DFT results

- CrAl3 (P63/mmc): r²SCAN (remark: doubtful) volume per atom 14.9 Å^3/atom
- orthorhombic CuPt₆Co₄Fe (Pmm2): HSE (remark: doubtful: the cell isn't fully relaxed) ΔH_f -0.48 eV atom⁻¹
- VO (P4/nmm), (100) surface, 9.8 Å film: HISS electronic density of states near the Fermi level (within about 0.2 eV) 0.084 states/eV per atom
- In5Al3P8 (Cm): r2SCAN+rVV10 calculated widest band gap in the vicinity of the Fermi level 1.685 eV, calculated energy gap between occupied and unoccupied states 1.685 eV
- orthorhombic Sn₂SrTe₃ (Pmc2₁), (1 1 0) surface, 8.0 Å film: GGA-PBEsol ionisation energy 4.41 eV
- monoclinic Cu₂Au₄Ba₃ (C2/m), (0 1 0) surface, 4.6 Å film: r²SCAN mean nearest-neighbor separation 2.760 Å, z_max − z_min of the slab's atomic positions 2.382 Å, shortest interatomic distance d_min 2.497 Å
- tetragonal ordered In₀.₅Al₀.₅Bi (I4̄2d), (1 1 0) surface, 9.3 Å film: vdW-DF3-opt1 (remark: doubtful: it includes the strain energy of another functional's geometry) surface energy 0.45 J/m^2
- triclinic Al₇P₃As₄ (P1), neutral Al vacancy (site 6 of 7), 28-atom cell: GGA-PBEsol (remark: doubtful) cell spin magnetic moment 0.444 μ_B, maximum local spin moment 0.083 μ_B
- CaPtGa2 (Cmcm): PET-OMAD-S (machine-learned potential) (remark: without LO-TO splitting) ω_max(Γ) 229 1/cm
- monoclinic Mg₃SSe₂ (Cc), (0 1 0) surface, 12.4 Å film: HSE calculated minimum direct band gap 3.901 eV
- tetragonal CuFe₂Ti₂Zr (I4mm): PET-OMat-S (machine-learned potential) ΔH_f -0.23 eV atom⁻¹
- TiTa₃C₄, (11-20) film, about 8 Å thick ({110} on the underlying cubic axes): EV93 vacuum work function 3.35 eV